Crystal; Symmetry; Case; Theory; Remark; Principal ⁶⁹Ga hyperfine value (smallest in size) [MHz]; Principal ⁶⁹Ga hyperfine value (middle in size) [MHz]; Principal ⁶⁹Ga hyperfine value (largest in size) [MHz]
wurtzite GaN; P63mc; interstitial N, charge 0, spin 1/2, about Cs symmetry, nucleus: Ga with 4 N at 1.97 to 2.07 Å, 3.41 Å from the atom with the most spin; HSE06; the isotropic part lacks core polarization; -13.3; -13.4; -13.4